{"compound": "Si", "space_group": "Fd-3m, No. 227", "system": "Ti interstitial at the 30° Shockley partial dislocation, Burgers vector 1/6⟨112⟩, line along ⟨110⟩, glide plane (111), core structure: glide set, with its core atoms paired along the line, one defect per 15.4 Å of line", "method": "r²SCAN", "remark": "this method missed its lab check", "defect–dislocation interaction energy, attraction counted as positive, Fermi energy 0.14 eV above the valence band edge [eV]": 0.12, "defect–dislocation interaction energy, attraction counted as positive, Fermi energy 0.73 eV above the valence band edge [eV]": 0.20}
{"compound": "Mo", "space_group": "Im-3m, No. 229", "system": "interstitial oxygen at an edge dislocation with Burgers vector along ⟨100⟩, Burgers vector ⟨100⟩, line along ⟨011⟩, glide plane (011), one defect per 8.9 Å of line", "method": "RPBE on PBEsol geometries", "remark": "the same calculation in r2SCAN missed its lab check in other metals", "defect–dislocation interaction energy, with attraction counted as positive [eV]": 3.18}
{"compound": "GaAs", "space_group": "F-43m, No. 216", "system": "carbon on the arsenic sublattice at the Ga-core 90° Shockley partial dislocation, Burgers vector 1/6⟨112⟩, line along ⟨110⟩, glide plane (111), core structure: glide set, with the double-period reconstruction, one defect per 16.0 Å of line", "method": "r²SCAN", "remark": "this method missed its lab check in Si; the core shifts or is rebuilt, so it depends on the defects' spacing; includes the potential of a charged line, which depends on the cell", "defect–dislocation interaction energy, attraction counted as positive, Fermi energy 0.21 eV above the valence band edge [eV]": 0.83, "defect–dislocation interaction energy, attraction counted as positive, Fermi energy 0.82 eV above the valence band edge [eV]": 0.00}
{"compound": "SiC", "space_group": "P63mc, No. 186", "system": "N_C at the C core of the basal-plane 90° Shockley partial dislocation, 4H polytype, Burgers vector 1/3⟨1-100⟩, line along ⟨11-20⟩, glide plane (0001), core structure: glide set, with the double-period reconstruction, one defect per 12.3 Å of line", "method": "r²SCAN", "remark": "this method missed its lab check in Si", "defect–dislocation interaction energy, attraction counted as positive, Fermi energy 0.48 eV above the valence band edge [eV]": 0.52, "defect–dislocation interaction energy, attraction counted as positive, Fermi energy 2.4 eV above the valence band edge [eV]": 2.60}
{"compound": "GaN", "space_group": "P63mc, No. 186", "system": "B_Ga at a perfect a-type screw dislocation in the basal plane, Burgers vector 1/3⟨11-20⟩, line along ⟨11-20⟩, core structure: shuffle set, in the middle of a six-membered ring, one defect per 12.7 Å of line", "method": "HSE06 on r²SCAN geometries", "remark": "the same calculation in r2SCAN missed its lab check in Si", "defect–dislocation interaction energy, attraction counted as positive, Fermi energy 0.16 eV above the valence band edge [eV]": 2.41, "defect–dislocation interaction energy, attraction counted as positive, Fermi energy 2.98 eV above the valence band edge [eV]": 1.43}